First-principles data

Ti2ZrZn in P4mm by DFT-PBEsol -> bulk elastic modulus 114 GPa
tetragonal La₅LuIn₂N₂ in I4/mmm by DFT-PBEsol -> bulk elastic modulus 75 GPa
Ba2Y2Ag2S2Te3Se in Cm by DFT-PBEsol -> bulk elastic modulus 49 GPa
antifluorite dipotassium sulfide by PET-OMAD-S (machine-learned potential) -> bulk elastic modulus 19 GPa
hexagonal BaNiZnH₆ in P-6m2 by DFT-PBEsol -> bulk elastic modulus 60 GPa
tetragonal V₂Pd in P4/nmm by hybrid DFT (HSE06) -> bulk elastic modulus 196 GPa
orthorhombic GaAl₅P₆ in C222 by PET-OMAD-S (machine-learned potential) -> bulk elastic modulus 82 GPa
cubic LiCaZrAu in F-43m by PET-OMAD-S+D3(BJ) (machine-learned potential) -> bulk elastic modulus 77 GPa
Ta2Ag in P4/nmm by hybrid DFT (HSE06) -> bulk elastic modulus 174 GPa
rhombohedral Sn₈S₃Se₄Te in R3m by DFT-PBEsol -> bulk elastic modulus 56 GPa
trigonal SrMgAu₂Ga₂ in P-3m1 by DFT-PBEsol -> bulk elastic modulus 69 GPa
orthorhombic Hg₇S₃Te₄ in Imm2 by DFT-PBEsol -> bulk elastic modulus 47 GPa
tetragonal RhPdCu₆ in P4/mmm by DFT-PBEsol -> bulk elastic modulus 186 GPa
Sc6AlN7 in Immm by DFT-PBEsol -> bulk elastic modulus 216 GPa
orthorhombic Fe₄GaAlSn₂ in Pmmm by DFT-PBEsol -> bulk elastic modulus 182 GPa
As4O5 in P21/m by rVV10 -> bulk elastic modulus 16 GPa